Simulation summary

At the r²SCAN level, AlVO4 (P-1) (at 600 K) shows a lattice thermal conductivity (a) of 4.4 W/(m K), a lattice thermal conductivity (b) of 4.2 W/(m K) and a lattice thermal conductivity (c) of 3.7 W/(m K).

At the HSE06 level, Sr3AlHO4 (I4/mcm, no. 140) shows an electronic permittivity of 3.36, a refractive index of 1.83, a birefringence of 0.006, a reflectance below the gap of 0.086 and an electronic polarisability of 13.3 Å³ per formula unit.

At the r²SCAN + SOC level, electron carriers in FePSe (P21/c, no. 14) (remark: The undoped crystal's own electrons and holes change the coefficient by 10 μV/K or more up to 10¹⁸ per cm³ at 300 K, up to 10²⁰ at 600 K and up to 10²⁰ at 900 K, and the second set's often at heavier doping and lower temperature too. Those values, of which some even have their sign reversed, hang on the gap, and on giving electrons and holes the same relaxation time. r2SCAN usually makes a gap too narrow. HSE06 gives these bands a gap of 0.94 eV) shows a Seebeck coefficient at 300 K (doping 1e+18 per cm³) of -484 μV/K, a Seebeck coefficient at 300 K (doping 1e+19 per cm³) of -389 μV/K, a Seebeck coefficient at 300 K (doping 1e+20 per cm³) of -201 μV/K and a Seebeck coefficient at 300 K (doping 1e+21 per cm³) of -70 μV/K.

According to r²SCAN+U, Bi2CoPdO6 (P21/c) has a volume of 12.3 Å³/atom.

According to r²SCAN+U and HSE06, Ba3Hf2MoO9 (C2/m, no. 12) has a static dielectric constant of 31.1.

At the HSE06 + SOC level, electrons in tetradymite-type Sb2Te2Se (R-3m) shows a Seebeck coefficient at 600 K (doping 1e+18 per cm³) of -117 μV/K, a Seebeck coefficient at 600 K (doping 1e+19 per cm³) of -164 μV/K and a Seebeck coefficient at 600 K (doping 1e+20 per cm³) of -95 μV/K.

At the r²SCAN level, Cs2Sn(IO3)6 (R-3, no. 148) shows an isochoric specific heat at 298 K of 0.369 J/(g K).

According to HSE06 + SOC, electron carriers in SrBiBS4 (C2/m, no. 12) has a Seebeck coefficient at 600 K (doping 1e+18 per cm³) of -683 μV/K, a Seebeck coefficient at 600 K (doping 1e+19 per cm³) of -485 μV/K, a Seebeck coefficient at 600 K (doping 1e+20 per cm³) of -287 μV/K and a Seebeck coefficient at 600 K (doping 1e+21 per cm³) of -106 μV/K.

According to r²SCAN, Si2(CN2)N2 (Aea2, no. 41) has a static dielectric constant of 6.3.

At the r²SCAN level, ZnBeS2 (I-42d, no. 122) shows a rms displacement at 298 K (Zn, c) of 0.096 Å, a rms displacement at 298 K (Zn, perpendicular to c) of 0.091 Å, a rms displacement at 298 K (Be, c) of 0.091 Å, a rms displacement at 298 K (Be, perpendicular to c) of 0.091 Å, a rms displacement at 298 K (S, c) of 0.080 Å and a rms displacement at 298 K (S, perpendicular to c) of 0.078 Å.

At the r²SCAN level, orthorhombic kappa-Ga2O3 shows an electron Frohlich coupling of 1.56, an electron polaron binding of 100 meV, an electron polaron mass of 0.35 m_e and a mean longitudinal polar phonon of 63 meV.

At the HSE06 + SOC level, holes in CrVO4-type InPO4 (Cmcm, no. 63) shows a Seebeck coefficient at 300 K (doping 1e+18 per cm³) of 549 μV/K, a Seebeck coefficient at 300 K (doping 1e+19 per cm³) of 352 μV/K, a Seebeck coefficient at 300 K (doping 1e+20 per cm³) of 168 μV/K and a Seebeck coefficient at 300 K (doping 1e+21 per cm³) of 57 μV/K.

At the r²SCAN level, SrB2C2 (I4/mcm, no. 140) (at 300 K) shows a lattice thermal conductivity of 35 W/(m K), an isotopically pure lattice thermal conductivity of 38 W/(m K), a lattice thermal conductivity in 100 nm grains of 21 W/(m K), a lattice thermal diffusivity of 18 mm²/s, an isochoric heat capacity of 1.96 MJ/(m³ K) and a heat capacity weighted anharmonic linewidth percent of frequency of 0.78.

At the r²SCAN + SOC level, holes in SrCF (C2/m, no. 12) (remark: The holes are so heavy that they may hop rather than move in bands, which the calculation assumes) shows a Seebeck coefficient at 900 K (doping 1e+18 per cm³) of 867 μV/K, a Seebeck coefficient at 900 K (doping 1e+19 per cm³) of 669 μV/K, a Seebeck coefficient at 900 K (doping 1e+20 per cm³) of 470 μV/K and a Seebeck coefficient at 900 K (doping 1e+21 per cm³) of 270 μV/K.

At the r²SCAN level, Ca5V3O12(O2) (P63/m, no. 176) shows a formation energy of -2.90 eV/atom.

According to r²SCAN+rVV10, ZnIn2TeS3 (P1) (remark: without LO-TO splitting) has a highest zone-center phonon of 316 cm-1.

At the HSE06 + SOC level, holes in K2H7P3O9 (P-1, no. 2) (remark: The holes are so heavy that they may hop rather than move in bands, which the calculation assumes) shows a highest power factor over relaxation time (300 K) of 6.6 ×10¹⁰ W/(m K² s), a highest power factor over relaxation time (600 K) of 6.1 ×10¹⁰ W/(m K² s) and a highest power factor over relaxation time (900 K) of 5.5 ×10¹⁰ W/(m K² s).

At the HSE06 + SOC level, holes in BaSr5O6 (C2/m, no. 12) shows a Seebeck coefficient at 900 K (doping 1e+18 per cm³) of 832 μV/K, a Seebeck coefficient at 900 K (doping 1e+19 per cm³) of 634 μV/K, a Seebeck coefficient at 900 K (doping 1e+20 per cm³) of 436 μV/K and a Seebeck coefficient at 900 K (doping 1e+21 per cm³) of 240 μV/K.

According to r²SCAN + SOC, Sb2S3 (C2/m) (remark: The undoped crystal's own electrons and holes change the coefficient by 10 μV/K or more up to 10¹⁸ per cm³ at 900 K, and the second set's often at heavier doping and lower temperature too. Those values hang on the gap, and on giving electrons and holes the same relaxation time. r2SCAN usually makes a gap too narrow. HSE06 gives these bands a gap of 1.69 eV) has a undoped carriers of each sign (900 K) of 6.3e+16 per cm³.

According to r²SCAN, orthorhombic AgSCN (Pnnm) has a highest phonon frequency of 2179 cm-1, a highest longitudinal phonon frequency at gamma of 2179 cm-1, a mean phonon frequency of 394 cm-1, a Debye temperature of the mean phonon frequency of 756 K, a widest phonon gap of 1376 cm-1 and a zero point energy of 73.3 meV/atom.

At the r²SCAN+rVV10 level, Gd3Au3Sb4 (I-43d, no. 220) shows a magnetic moment of 0.00 μB/atom.

According to r²SCAN + SOC, SbTe (P-3m1, no. 164) (remark: The undoped crystal's own electrons and holes change the coefficient by 10 μV/K or more up to 10¹⁹ per cm³ at 300 K, up to 10²⁰ at 600 K and up to 10²⁰ at 900 K, and the second set's often at heavier doping and lower temperature too. Those values hang on the overlap, and on giving electrons and holes the same relaxation time. r2SCAN can close a real gap. HSE06 gives these bands no gap) has a undoped conductivity over relaxation time (a, 300 K) of 7.8 ×10¹⁸ per Ω m s, a undoped conductivity over relaxation time (a, 600 K) of 9.7 ×10¹⁸ per Ω m s and a undoped conductivity over relaxation time (a, 900 K) of 13 ×10¹⁸ per Ω m s.

At the r²SCAN level, BaTe2 (I4/mcm, no. 140) shows a rms displacement along one axis (Te, 0 K) of 4.4 pm, a rms displacement along one axis (Te, 300 K) of 12.8 pm, a rms displacement along one axis (Ba, 0 K) of 4.2 pm and a rms displacement along one axis (Ba, 300 K) of 11.8 pm.

At the PBEsol on HSE06 bands + SOC level, holes in β-BeO (remark: The power factor isn't converged with the carriers' mesh of wavevectors) shows a drift mobility at 300 K of 88 cm²/(V s), a weighted mobility at 300 K of 600 cm²/(V s), a diffusion coefficient at 300 K of 2.3 cm²/s, a momentum relaxation time at 300 K of 84 fs, an acoustic branches share of resistance to nearest 5 percent of 10 and a conductivity mass at 300 K of 1.7 m_e.

At the r²SCAN level, RbLu(SO4)2 (P2/c, no. 13) shows a percent change of axes for 1 percent of volume (a) of 0.42, a percent change of axes for 1 percent of volume (b) of 0.10 and a percent change of axes for 1 percent of volume (c) of 0.44.

According to r²SCAN, NbVP (Pnma, no. 62) has an electron phonon coupling lambda of 0.57, a three lowest branches share of lambda of 17 %, a superconducting temperature of 3.3 K, a superconducting temperature anisotropic of 3.3 K, a superconducting temperature by McMillan's formula of 3.6 K and a superconducting temperature by Allen and Dynes formula of 3.7 K.

According to r²SCAN, orthorhombic GeS has a band gap's slope at 300 K (by vibrations at a fixed lattice) of -0.27 meV/K, a band gap's zero point shift (by vibrations at a fixed lattice) of -75 meV and a band gap's shift at 300 K (by vibrations at a fixed lattice) of -125 meV.

At the r²SCAN level, the Zr(3d) photoemission peak of ZrSe3 (P21/m, no. 11) (reference: zirconium, in space group 194) shows a binding energy from the valence band top of 180.04 eV, a binding energy shift of 1.24 eV, an initial state part of the shift of 0.57 eV and a screening part of the shift of 0.67 eV.

At the r²SCAN level, Na2MoO2F4 (P21/c) shows a mean longitudinal polar phonon of 48 meV.

According to r²SCAN, BaZnSnF6 (P3, no. 143) has a largest Pockels coefficient of 12.6 pm/V, a largest n3r of 58.8 pm/V and a largest n3r over the permittivity along the field of 1.96 pm/V.

According to r²SCAN, K3Tm(PO4)2 (P21/m, no. 11) (remark: without LO-TO splitting) has a highest zone-center phonon of 1115 cm-1.

According to r²SCAN, LiAgV2O4F4 (P2/c, no. 13) has a mean longitudinal polar phonon of 61 meV.